First-principles data

K2PtSe2 (space group Immm), on the lattice of K2PtS2
functional: CAM-B3LYP
computed band gap: 5.10 eV

Hf2ZrGa3 (space group Cmmm), +2.25% biaxial strain in the (001) plane
functional: WC
V/N: 18.4 Å^3/atom

L12 AlCu3 (space group Pm-3m)
functional: HSE06
computed band gap: 0.00 eV

ordered NbW0.5Mo0.5 (space group Fm-3m)
functional: PET-MAD-S 1.6 (machine-learned potential)
polycrystalline longitudinal sound velocity: 4.485 km s⁻¹
transverse elastic wave velocity in the polycrystal: 2.251 km s⁻¹
Debye temperature from elastic constants: 292.5 K

ordered CdS0.25Se0.5Te0.25 (space group Pmm2)
functional: MACE-MPA-0 (machine-learned potential)
lowest q = 0 optical phonon frequency ν_opt (minus sign if imaginary): 33.12 1/cm

magnesium cadmium oxide Mg6CdO7 (space group I4/mmm)
functional: r2SCAN
E_form: -2.71 eV per atom

La2AlTe (space group Cmcm)
functional: PET-MAD-S 1.6 (machine-learned potential)
polycrystalline shear modulus in the Voigt-Reuss-Hill approximation: 23.33 GPa
Young's modulus (Voigt–Reuss–Hill average): 61.34 GPa
Hill-averaged Poisson ratio: 0.315
polycrystalline longitudinal sound velocity: 3.918 km s⁻¹
transverse elastic wave velocity in the polycrystal: 2.038 km s⁻¹
Debye temperature from elastic constants: 214.0 K

magnesium titanium tin oxide Mg2TiSnO6 (space group R3)
functional: r2SCAN+D3(BJ)
average ε∞: 4.035
long-wavelength index of refraction (isotropic average): 2.009
refractive index difference ne − no: -0.185